Simulation summary

According to DFT-r2SCAN, the (22-41) twin boundary in TaN of WC structure type has a closest N-N contact distance of 2.59 angstrom, a shortest N-Ta distance of 2.03 angstrom and a closest Ta-Ta contact distance of 2.71 angstrom.
According to DFT-r2SCAN, the Σ3 (110)/(114)[1-10] asymmetric tilt grain boundary in rock-salt TiN has a nearest-neighbour N–N spacing (minimum) of 2.57 angstrom, a minimum N-Ti distance of 1.97 angstrom and a nearest-neighbour Ti–Ti spacing (minimum) of 2.88 angstrom.